delta-SrSiO₃, H_O center (site 7 of 9), on 1 of 18 sublattice sites by r²SCAN -> lattice constant a 6.985 Å, lattice constant b 6.956 Å, lattice constant c 9.817 Å, mean distance from the doped site to its nearest neighbour 1.505 Å, change in volume per atom 2.094 %
PdB₂₃Si₈ [Cm] by r²SCAN -> lattice constant a 14.19 Å, lattice constant b 8.406 Å, lattice constant c 6.219 Å